Computed values

When an In atom (neighbours O at 2.10, 2.11, 2.15, 2.27 and 2.41 Å; H at 1.90 Å; nearest metal In at 3.17 Å; 1.9 Å from the defect) at an O vacancy holding one H (charge -1; as H on metal; the missing O was bonded to 2 In and 2 Zn; nearest metals In at 2.2 Å, In at 2.3 Å, Zn at 2.4 Å, Ga at 2.9 Å and Zn at 3.0 Å) in amorphous In-Ga-Zn-O (In:Ga:Zn = 2:1:3) is calculated with LAK ΔSCF on r2SCAN geometries (remark: not checked against measurements; a learned potential made the glass; it may ionize in a larger cell; metals trap two of the electrons, and in HSE06 such forms are almost never as stable as charge +1; without the cell's charged background, about 0.2 eV higher per unit of positive charge), the core-level In 3d binding-energy shift (relative to its element's mean in the defect-free film) is -0.35 eV. When an In atom (neighbours O at 2.11, 2.15, 2.26 and 2.28 Å; H at 1.76 Å; nearest metal Zn at 3.00 Å; 1.76 Å from the defect) at an O vacancy with one H 4.2 Å away (charge +1; as H on metal; the missing O was bonded to 3 In and 1 Zn; the metals nearest to the vacant site are In at 2.0 Å, In at 2.3 Å, In at 2.5 Å, Zn at 2.6 Å and Zn at 2.6 Å) in amorphous In-Zn oxide (In:Zn = 1:1) is calculated with LAK ΔSCF on r2SCAN geometries (remark: not checked against measurements; a learned potential made the glass; without the cell's charged background, about 0.2 eV higher per unit of positive charge), the core-level In 3d binding-energy shift (relative to its element's mean in the defect-free film) is -0.01 eV.